r2SCAN+rVV10 run on ferroelectric o-phase (Pca21) HfO2 (111) layer between two grounded Ru (0001) contacts, 6 cation planes thick, hcp Ru strained to fit the film, abrupt single-domain model, polarization counted from cubic fluorite, with 1/2 H added for each outermost cation at its top interface, polarized away from the top interface, at the interface that the polarization points away from (remark: not checked against measurements) finished: greatest height of the film's O beyond its outermost cations = 1.09 Å
r2SCAN+rVV10 run on a shorted capacitor of polar (Pca21) ZrO2 (001) between W(110) electrodes, 8 cation planes thick, bcc W strained to fit the film, abrupt single-domain model, polarization counted from cubic fluorite, with 1/2 O removed and 1/2 F added for each outermost cation at its top interface, polarized away from the top interface, at the interface that the polarization points away from (remark: not checked against measurements) finished: greatest height of the film's O beyond its outermost cations = 1.34 Å